DFT results

| Crystal | Space group | Case | Theory | Remark | E_vac − E_VBM [eV] | measured |
|---|---|---|---|---|---|---|
| gamma-copper monoiodide | - | (110) surface, 10.6 Å film | r2SCAN | - | 4.81 | CuI (F-43m): ionisation energy 6 eV (photoemission threshold) |
| In2GaAsSb2 | Imm2, No. 44 | (010) surface, 6.6 Å film | r2SCAN | - | 4.76 | - |
| GeSSe | P3m1, No. 156 | isolated sheet, 2 layers | r2SCAN | doubtful | 5.71 | - |
| WMo2S3Se3 | Cm, No. 8 | isolated sheet, 2 layers | PBE+D3(BJ) | doubtful | 5.32 | - |
| ferroelectric orthorhombic hafnium(IV) oxide | - | (100) surface, 10.5 Å film | PW91 | - | 6.88 | - |
| yttrium orthoniobate (YNbO4) | P2/c, No. 13 | (001) surface, 7.9 Å film | PBE0@PBE | - | 8.76 | - |
| elemental silicon (Si) | C2/m, No. 12 | (001) surface, 11.1 Å film, hydrogen-capped | PBE | - | 5.00 | - |
| BiSbTe3 | P2/m, No. 10 | isolated sheet, 2 layers | PBE+D3(BJ) | - | 4.78 | - |
| In2SeS | P-3m1, No. 164 | isolated sheet, 3 layers | PBEsol+D3 | doubtful | 5.71 | - |
| HfSn2S6 | R-3, No. 148 | isolated sheet, 1 layer | PBE+D3(BJ) | - | 6.80 | - |
| Ge3Si | P63mc, No. 186 | (10-10) surface, 6.8 Å film, hydrogen-capped | LDA | - | 4.67 | - |
| WSSe | R3m, No. 160 | isolated sheet, 2 layers | PBEsol | doubtful | 5.74 | - |